| Crystal | Space group | Method | Result |
|---|---|---|---|
| Sr$_{2}$Ni$_{3}$Ge$_{2}$ | Pmma | r2SCAN meta-GGA | unscreened plasma energy of free electrons 2.67 eV; least unscreened plasma energy over polarisations 0.92 eV; lowest plasmon 13.26 eV; plasmonic quality −ε1/ε2 at 633 nm 0.19; sunlight absorbed by an opaque piece 45 %; daylight through a 10 nm film 34 % |
| La$_{2}$Co | C2/m | r2SCAN meta-GGA | unscreened plasma energy of free electrons 2.82 eV; least unscreened plasma energy over polarisations 1.83 eV; lowest plasmon 11.16 eV; sunlight absorbed by an opaque piece 41 %; daylight through a 10 nm film 20 %; width of hyperbolic range 0.00 eV |
| La2Mg3Ni2Al | Cm | r2SCAN meta-GGA | unscreened plasma energy of free electrons 2.62 eV; least unscreened plasma energy over polarisations 1.97 eV; lowest plasmon 12.05 eV; plasmonic quality −ε1/ε2 at 633 nm 0.08; sunlight absorbed by an opaque piece 40 %; daylight through a 10 nm film 19 % |
| Mg2In5Ga | Cmcm | r2SCAN meta-GGA | unscreened plasma energy of free electrons 6.67 eV; least unscreened plasma energy over polarisations 6.19 eV; lowest plasmon 11.48 eV; plasmonic quality −ε1/ε2 at 633 nm 1.8; sunlight absorbed by an opaque piece 13 %; daylight through a 10 nm film 13 % |
| InSn$_{2}$Bi | Pmmn | r2SCAN+rVV10 | unscreened plasma energy of free electrons 7.40 eV; least unscreened plasma energy over polarisations 7.01 eV; lowest plasmon 13.36 eV; plasmonic quality −ε1/ε2 at 633 nm 1.2; sunlight absorbed by an opaque piece 17 %; daylight through a 10 nm film 11 % |
| Fe$_{4}$Ni | Fmmm | r2SCAN meta-GGA | unscreened plasma energy of free electrons 6.61 eV; least unscreened plasma energy over polarisations 6.26 eV; lowest plasmon 7.05 eV; plasmonic quality −ε1/ε2 at 633 nm 0.14; sunlight absorbed by an opaque piece 36 %; daylight through a 10 nm film 24 % |
| Y$_{2}$AgSi$_{3}$ | Fmmm | r2SCAN meta-GGA | unscreened plasma energy of free electrons 2.79 eV; least unscreened plasma energy over polarisations 2.65 eV; lowest plasmon 15.36 eV; sunlight absorbed by an opaque piece 49 %; daylight through a 10 nm film 24 %; width of hyperbolic range 0.00 eV |
| Zr$_{4}$RhBi$_{2}$ | I4/mcm | r2SCAN meta-GGA | unscreened plasma energy of free electrons 2.03 eV; least unscreened plasma energy over polarisations 1.54 eV; lowest plasmon 15.42 eV; sunlight absorbed by an opaque piece 48 %; daylight through a 10 nm film 27 %; width of hyperbolic range 0.00 eV |
| ZrNbFe2 | Fm-3m | r2SCAN meta-GGA | unscreened plasma energy of free electrons 3.94 eV; lowest plasmon 11.74 eV; sunlight absorbed by an opaque piece 39 %; daylight through a 10 nm film 15 %; mean interband ε2 from 800 to 2500 nm 41 |
| ScMgB$_{4}$ | Immm | r2SCAN meta-GGA | unscreened plasma energy of free electrons 3.54 eV; least unscreened plasma energy over polarisations 2.61 eV; lowest plasmon 19.99 eV; sunlight absorbed by an opaque piece 53 %; daylight through a 10 nm film 36 %; width of hyperbolic range 0.25 eV |
| Zr4O | R-3 | r2SCAN meta-GGA | unscreened plasma energy of free electrons 1.71 eV; least unscreened plasma energy over polarisations 1.58 eV; lowest plasmon 9.59 eV; sunlight absorbed by an opaque piece 42 %; daylight through a 10 nm film 20 %; width of hyperbolic range 0.00 eV |
| Ni4PdAlAs | P4/mmm | r2SCAN meta-GGA | unscreened plasma energy of free electrons 2.93 eV; least unscreened plasma energy over polarisations 2.75 eV; lowest plasmon 17.04 eV; plasmonic quality −ε1/ε2 at 633 nm 0.44; sunlight absorbed by an opaque piece 36 %; daylight through a 10 nm film 22 % |
| TaNb$_{5}$Ru$_{6}$ | Immm | r2SCAN meta-GGA | unscreened plasma energy of free electrons 3.89 eV; least unscreened plasma energy over polarisations 3.48 eV; lowest plasmon 10.72 eV; sunlight absorbed by an opaque piece 39 %; daylight through a 10 nm film 11 %; width of hyperbolic range 0.00 eV |
| Ba$_{4}$BiTe$_{3}$ | Pm$\bar{3}$m | r2SCAN+rVV10 | unscreened plasma energy of free electrons 1.76 eV; lowest plasmon 0.79 eV; width of clear window above plasmon 0.25 eV; sunlight absorbed by an opaque piece 80 %; daylight through a 10 nm film 77 %; mean interband ε2 from 800 to 2500 nm 0.84 |
| La$_{3}$Mg$_{3}$PdIn$_{2}$ | P$\bar{6}$2m | r2SCAN meta-GGA | unscreened plasma energy of free electrons 2.51 eV; least unscreened plasma energy over polarisations 2.46 eV; lowest plasmon 11.46 eV; plasmonic quality −ε1/ε2 at 633 nm 0.20; sunlight absorbed by an opaque piece 42 %; daylight through a 10 nm film 27 % |
| YIrGa$_{4}$Al | P4/mmm | r2SCAN meta-GGA | unscreened plasma energy of free electrons 5.10 eV; least unscreened plasma energy over polarisations 4.39 eV; lowest plasmon 15.08 eV; plasmonic quality −ε1/ε2 at 633 nm 0.08; sunlight absorbed by an opaque piece 41 %; daylight through a 10 nm film 23 % |